Simulation summary

With r2SCAN ΔSCF, we obtain for the amorphous oxide of In and Ga in the atomic ratio 1:1 (defect-free, melt-quenched sample 5) (remark: such values missed their lab check; a learned potential made the glass) a change in the mean binding-energy difference O 1s less In 3d (relative to crystalline In2O3) of 0.12 eV and a change in the mean binding-energy difference O 1s less Ga 2p (relative to crystalline β-Ga2O3) of -0.45 eV.
Calculations on GaMe3 adsorbed on AlN(10-10), with one NH2 on each top Al and one H on each top N (coverage 1.08 × 10¹⁴ cm⁻², molecular state) with HSE06-D3//r2SCAN+rVV10 (remark: not checked against measurements) yield an adsorption energy (negative if bound) of -1.12 eV.
With DFT (LDA), we obtain for perovskite SrZrO3 with 1 Al for Zr and 1 F for O in 8 formula units (lowest arrangement found, stress-free, space group P1, pseudocubic axes a ≤ b ≤ c) (remark: not checked against measurements; the cell is polar, so this may be a frozen ferroelectric's response; includes local shifts around the defects) an ionic polarization from formal charges of 2.9 μC/cm².
Calculations on planar-constrained hexagonal h-GaN with 25% of the cations replaced by Zn and 25% by Sn (fully relaxed, single Ga24Zn12Sn12N48 SQS) with r2SCAN+rVV10 (remark: not checked against measurements) yield a lattice constant a of 3.412 Å and a lattice constant c of 4.800 Å.
Calculations on the (Ge_Si + V_O) complex in alpha-quartz silica (P3_221, No. 154) (net magnetization 0 μB (q = 0), 1 μB (q = -1)) with DD-r2SCAN (remark: the same atoms are lower as another defect; from an extrapolated curve; such values missed their lab check) yield a relaxation energy (charge -1, from the geometry of charge 0) of 2.29 eV and a Huang Rhys factor (charge -1, from the geometry of charge 0) of 87.
Calculations on the decomposition HCOOH* → HCO* + OH* at 1.9 (EtCp) nm⁻² precoverage on Ir(111) (periodic surface cell of 1.61 square nanometres) with RPBE//rev-vdW-DF2 yield an activation barrier from the adsorbed reactant of 0.89 eV and a reverse activation barrier from the separately adsorbed products of 0.21 eV.
Calculations on an In atom (neighbours O at 2.07, 2.11, 2.14, 2.15 and 2.35 Å; nearest metal Zn at 3.04 Å; 4.22 Å from the defect) at an O vacancy holding one H (charge 0; as H on metal; the missing O was bonded to 1 In, 1 Ga and 1 Zn; nearest metals In at 2.0 Å, Zn at 2.2 Å, Ga at 2.4 Å, Zn at 3.1 Å and Zn at 3.2 Å) in amorphous oxide with a metal composition of In:Ga:Zn = 1:1:2 with LAK on r2SCAN geometries (remark: a learned potential made the glass; it may ionize in a larger cell; this form is never the stable one in HSE06) yield a net s spin on the atom (in its PAW sphere) of 0.003 electrons, a net p spin on the atom (in its PAW sphere) of 0.001 electrons and a net d spin on the atom (in its PAW sphere) of 0.002 electrons.
With PBEsol ΔSCF on r2SCAN+rVV10 geometries, we obtain for a P atom (bonded to 3 H, and to Hf of the surface) of intact adsorbed PH3 on bare (001) surface of monoclinic HfO2 (surface concentration Γ = 0.95 nm⁻²) (remark: not checked against measurements; the surface is metastable, as it has a lower form) a core-level P 2p3/2 binding-energy shift (relative to P bonded to 3 H in gaseous PH3) of -0.12 eV.
Calculations on Ni(tmeda)Cl2 adsorbed on Ni/Si-terminated NiSi(111) precovered with 5.2 Cl per nm² (1.54 nm² cell, tmeda: tetramethylethylenediamine) with rev-vdW-DF2 (remark: this method missed its lab check on clean surfaces; the layer rearranges into a higher form than its reference, and a lower one may exist; it may split as it lands; the search may have missed a lower arrangement of the layer; it binds differently on the clean surface) yield a change in adsorption energy from the clean surface (positive if weaker) of 1.01 eV.
With PBEsol on rescaled r2SCAN geometries, we obtain for an added argon atom in amorphous WN (in one cell, at the highest saddle of the easiest endless path, with nearby atoms W 2.22, N 2.35, N 2.41, W 2.47, N 2.54 Å away, without zero-point energy) (remark: not checked against measurements; for H in metallic glasses such barriers are mostly above the measured ones; a learned potential made the glass) an activation energy of permeation (per atom, from Ar gas) of 8.98 eV.
With HSE06 ΔSCF on r2SCAN geometries, we obtain for the (Pt_Si + Sn_Si) complex in diamond cubic silicon (charge +2, atom: Sn with 3 Si at 2.55 to 2.56 Å and 1 Pt at 2.59 Å, part of the defect) (remark: such values missed their lab check, which had only other elements; one k-point can split like atoms by about 0.3 eV; less sure, as charge may have moved towards the hole) a core-level Sn 3d binding-energy shift (relative to Sn on Si's site at charge 0) of 0.89 eV.
Calculations on the splitting of the Si–Si linkage of SiH3-SiH3 (a cluster representing silicon) by HF dissolved in water (6 extra explicit H2O, [etchant] = 1 M, associative pathway) with r2SCAN-D4/SMD//B3LYP-D4 (remark: this method missed its lab check; the change with temperature is unreliable) yield a log10 of the Eyring rate per bond in s⁻¹ (80 °C, 1 mol/L of etchant) of -2.5.
With r2SCAN+rVV10, we obtain for the etch step (*N)2(*NH)Si(NH2) + HF(g) + HF(g) → (*N)2(*NH)SiF + HF(g) + NH3(g) (HF replacing NH2, with a second HF as the proton's relay) on β-Si3N4(0001) surface with 6.0 NH2 and 6.0 NH groups per nm² (in-plane supercell area: 1.50 nm2) (remark: not checked against measurements; a proton is already shared or passed in the adsorbed state) a co-adsorption energy of both molecules before reaction (negative if bound) of -1.68 eV.
Calculations on the transition state for the gas-phase silylation reaction MoF5 + SiH2Cl2 → Mo(SiHCl2)F4 + HF (doublet pathway) with ωB97X-D3(BJ) yield a Mo-F distance (breaking bond) of 2.14 Å, a Mo-F Mayer bond order (breaking bond) of 0.46, a H-Si distance (breaking bond) of 1.76 Å, a H-Si Mayer bond order (breaking bond) of 0.34, a Mo-Si distance (forming bond) of 2.76 Å and a Mo-Si Mayer bond order (forming bond) of 0.58.
Calculations on an O atom (bonded to 2 Ga and 1 Zn; 2.64 Å from the defect) at interstitial H (charge -1; as a hydroxyl; nearest metals Ga at 2.4 Å, Ga at 2.4 Å, Ga at 2.6 Å, Ga at 2.9 Å and Ga at 3.0 Å) in amorphous oxide of Ga and Zn in the atomic ratio 2:1 with DFT (r2SCAN) (remark: such values missed their lab check; a learned potential made the glass; metals trap two of the electrons; includes a lasting rearrangement of the glass) yield a quadrupole coupling C_Q of ¹⁷O of 4.68 MHz and a field-gradient asymmetry η of 0.34.
Calculations on vacancy-mediated migration of Sb in diniobium nitride (P-31m, No. 162) (substitutional on the Nb site, paired with a Nb vacancy, chemical potentials limited by the elemental phases or spontaneous vacancy formation, competing compounds neglected) with optB86b-vdW on r2SCAN geometries (remark: the same calculation in r2SCAN missed its lab check; diffusion in real samples may be far faster) yield an activation energy of diffusion with equilibrium vacancies (Nb-rich) of 5.65 eV and an activation energy of diffusion with equilibrium vacancies (N-rich) of 4.07 eV.